Computed values

When MnPd₁₄Te in Amm2, #38 is calculated with r2SCAN, the DOS(E_F) (with SOC) is 1.15 per eV per atom.
We ran r²SCAN+rVV10 on RbNiPu2Se4 in Cmcm and found that its DOS(E_F) (with SOC) is 0.41 per eV per atom.
When IrAu₂Sn₄ in C2/m, #12 is calculated with r2SCAN, the DOS(E_F) (with SOC) is 0.37 per eV per atom.
We ran r2SCAN on MgPt₃In₂ in P2/m, #10 and found that its DOS(E_F) (with SOC) is 0.28 per eV per atom.
When FePt₅Cu₄ in P4/mmm, #123 is calculated with r2SCAN, the DOS(E_F) (with SOC) is 0.62 per eV per atom and the binding energy per atom relative to free atoms (SOC included) is 4.79 eV/atom.
When Ca2IrGe2 in P4/mbm is calculated with r2SCAN, the DOS(E_F) (with SOC) is 0.32 per eV per atom.
When Pa2PuS3 in C2/m is calculated with r2SCAN, the DOS(E_F) (with SOC) is 1.31 per eV per atom.
We ran r2SCAN on Hf₃Ni₇Si₄ in C2/m, #12 and found that its DOS(E_F) (with SOC) is 0.61 per eV per atom and its binding energy per atom relative to free atoms (SOC included) is 5.65 eV/atom.
When SrPtAl2Ge in I4mm is calculated with r2SCAN, the DOS(E_F) (with SOC) is 0.29 per eV per atom.
We ran r2SCAN on Y₂RuAuC in P4/mmm, #123 and found that its DOS(E_F) (with SOC) is 0.46 per eV per atom.
We ran r2SCAN on CaPt2Zn4 in P42/mnm and found that its DOS(E_F) (with SOC) is 0.29 per eV per atom and its binding energy per atom relative to free atoms (SOC included) is 3.24 eV/atom.
When NpPu₂F₈ in C2/m, #12 is calculated with r2SCAN, the DOS(E_F) (with SOC) is 0.85 per eV per atom.
When AgSn2Se3 in Immm is calculated with r2SCAN, the DOS(E_F) (with SOC) is 0.35 per eV per atom.
We ran r2SCAN on VW₂Si₆ in C222, #21 and found that its DOS(E_F) (with SOC) is 0.24 per eV per atom and its binding energy per atom relative to free atoms (SOC included) is 5.62 eV/atom.
When Mg₃Rh₃Sb in R3̄m, #166 is calculated with r2SCAN, the DOS(E_F) (with SOC) is 0.45 per eV per atom.
When CeBiOSe₂ in P4/nmm, #129 is calculated with r2SCAN, the DOS(E_F) (with SOC) is 0.65 per eV per atom.